## amorphous InGaZnO4 with a low mass density of 5.53 g cm⁻³, O atom (bonded to 2 In and 1 Ga; 3.86 Å from the defect) at an O vacancy holding one H (charge -1; as H on metal; the missing O was bonded to 2 In and 1 Ga; nearest metals In at 1.9 Å, Ga at 1.9 Å, In at 2.1 Å, Zn at 3.9 Å and Zn at 3.9 Å)
r2SCAN results
remark: not checked against measurements; a learned potential made the glass; metals trap two of the electrons, and in HSE06 such forms are almost never as stable as charge +1; without the cell's charged background, about 0.2 eV higher per unit of positive charge; with the core hole its sign may differ
O 1s binding energy shift without final-state effects, relative to the O average in the defect-free film: -0.55 eV
initial-state ΔBE(O 1s) vs. the same atom without the defect: -0.27 eV

## isolated slab with 5 metal-atom layers built from bulk ferroelectric Pca21 HfO2 in the (111) orientation, top and bottom surfaces each with 4 adsorbed H2O per 45 Å² cell, polar direction c
r2SCAN+rVV10 results
remark: not checked against measurements; some molecules are loosely bound and turn easily; sensitive to the arrangement of H; the k-mesh can miss a band edge
E_vac − E_CBM(bulk) at the positive polar face: 0.01 eV
EA (bulk band edge, negative polar face): 1.77 eV

## elementary step CH4* + * → CH3* + H* on Ru(10-15)
optB88-vdW//rev-vdW-DF2 results
remark: the same calculation in rev-vdW-DF2 missed its lab check
activation energy (E_a) relative to the adsorbed reactant state: 0.57 eV
transition-state energy referenced to the vapour-phase reactant: 0.27 eV

## Σ11(332)[1-10] STGB in bcc W
r2SCAN results
site-to-nucleus distance of the largest interstitial site: 2.06 Å